Calculated properties

We ran HSE on the complex formed by a N substitutional on O and a Sr substitutional on Hf in hafnium oxide in Pca2$_1$, orthorhombic (charge 0, spin 1/2, on the O site with 3 Hf at a mean 2.10 Å, about C1 symmetry, nucleus: O with 3 Hf at 1.99 to 2.18 Å, 2.72 Å from the atom with the most spin) (remark: the electron may be partly the host's own) and found that its net p spin on the atom (in its PAW sphere) is 0.014 electrons. We ran LAK on r2SCAN geometries on an O atom (neighbours Ga at 1.84 Å (which has 4 O), Ga at 1.93 Å (5 O), Zn at 2.12 Å (3 O), Zn at 2.23 Å (4 O); 2.57 Å from the defect) at interstitial H (charge -1; as H on metal; nearest metals Zn at 1.7 Å, Zn at 1.7 Å, Zn at 2.8 Å, Zn at 3.1 Å and Ga at 3.2 Å) in amorphous GaZnO_x (Ga/Zn = 1/1) (remark: such values missed their lab check; a learned potential made the glass; usually not the lowest form at this charge) and found that its quadrupole coupling C_Q of ¹⁷O is 3.71 MHz and its field-gradient asymmetry η is 0.74. When an interstitial Ag atom in cuprite (cuprous oxide) (Δμ$_i$ = 0 for all elements, relative to the elemental phases) is calculated with HSE (remark: a lower state may be missing; not checked against measurements), the formation energy with Fermi level in mid gap is 3.30 eV, the most stable charge with Fermi level in mid gap is 1 e, the formation energy with Fermi level at valence band top (charge +1) is 2.28 eV and the formation energy with Fermi level at valence band top (charge 0) is 3.68 eV. When a Zn atom (bonded to 4 O; to 5 O without the defect; 2.65 Å from the defect) at interstitial H (charge -1; as a hydroxyl; nearest metals Zn at 2.4 Å, Zn at 2.6 Å, Zn at 2.6 Å, Zn at 2.6 Å and Zn at 2.7 Å) in amorphous GaZnO_x (Ga/Zn = 1/2) is calculated with r²SCAN (remark: not checked against measurements; a learned potential made the glass; metals trap two of the electrons, and in HSE06 such forms are almost never as stable as charge +1; includes a lasting rearrangement of the glass; without the cell's charged background, about 0.2 eV higher per unit of positive charge; with the core hole its sign may differ), the initial-state Zn 1s binding-energy shift (relative to its element's mean in the defect-free film) is -0.30 eV and the initial-state Zn 1s binding-energy shift (relative to the same atom without the defect) is 0.28 eV. When the band of the O-H stretch of OH bonded to Si (2 modes per cell) at the reacting site after the step Hf-O-H* + HfCl4 → Hf-O-HfCl3* + HCl (earlier: HfCl4 binds at O-H and loses Cl as HCl, then H2O replaces the grafted group's Cl with OH, releasing HCl (three times)) on hydroxylated α-cristobalite SiO$_2$(101) (single silanols, 4.9 OH/nm²) (1.6 nm² per periodic cell) is calculated with GGA-PBEsol (remark: the product may have lower forms), the mean length of the stretching bonds is 0.976 Å. We ran DD-r2SCAN on Zn on Ga's site next to Zr on Ga's site in β-Ga2O3 in C2/m (in its lowest form at each charge) (remark: not checked against measurements) and found that its relaxation volume (charge 0) is 12.2 Å³, its slope of the formation energy with tensile biaxial strain in the (001) plane (charge 0) is -203 meV/% and its slope of the formation energy with tensile strain under uniaxial stress along [100] (charge 0) is -47 meV/%. When a substitutional Zr dopant in cubic diamond (carbon) (M$_{tot}$ = 1 μ_B at q = +1, M$_{tot}$ = 0 μ_B at q = 0) is calculated with HISS (remark: such values missed their lab check), the emission width at 0 K (electron capture at charge +1) is 0.31 eV and the emission width at 0 K (hole capture at charge 0) is 0.32 eV. When gaseous SbHCl (name: chlorohydridoantimony) is calculated with binary-encounter-Bethe (BEB) theory on G0W0 levels//ωB97X-D3(BJ) (remark: not checked against measurements), the electron-impact ionization rate coefficient (Maxwellian electrons, kT = 2 eV) is 4.2e-16 m³/s, the electron-impact ionization rate coefficient (Maxwellian electrons, kT = 3 eV) is 3e-15 m³/s, the electron-impact ionization rate coefficient (Maxwellian electrons, kT = 5 eV) is 1.7e-14 m³/s and the electron-impact ionization rate coefficient (Maxwellian electrons, kT = 10 eV) is 7.6e-14 m³/s. We ran rev-vdW-DF2 on Si(CH3)2 adsorbed on Al/Cu-terminated η2-CuAl(001) (axes b < c < a) and found that its net Bader charge on the adsorbate is -0.88 e, its work function change on adsorption (one adsorbate per 1.23 nm²) is 0.07 eV and its highest harmonic wavenumber of the adsorbate is 2997 cm-1. We ran LAK on r2SCAN geometries on an O atom (bonded to 2 Ga and 1 Zn at 1.81 to 2.27 Å) in amorphous Ga-Zn oxide (Ga:Zn = 5:1) (defect-free, quenched sample 7) (remark: such values missed their lab check; a learned potential made the glass; the sign means little, as η is near 1) and found that its quadrupole coupling C_Q of ¹⁷O is -4.40 MHz. When a shorted capacitor of tetragonal (P4mm) BaTiO3 (001) on SrO-ended SrRuO3(001) and under TiN(001) (17 cation planes thick, ending in TiO2, cubic perovskite SrRuO3 and rock-salt TiN strained to fit the film, abrupt single-domain model, polarized away from the top interface, reached by spontaneous reversal from the opposite polarity, planes counted from the interface that the polarization points away from) is calculated with r2SCAN+rVV10 (remark: not checked against measurements; the top electrode is strained by up to 6.1%), the mean cation Bader charge in cation plane 13 is 2.29 e, the mean cation Bader charge in cation plane 14 is 1.56 e, the mean cation Bader charge in cation plane 15 is 2.29 e, the mean cation Bader charge in cation plane 16 is 1.56 e and the mean cation Bader charge in cation plane 17 is 2.27 e. We ran r²SCAN on O on S's site in 2H-MoS2 in P63/mmc (2H polytype, at the measured lattice, charge 0, C3v symmetry) and found that its mean distance from O to 3 Mo neighbours (for the defect's O) is 2.064 Å and its net spin moment is 0 μB.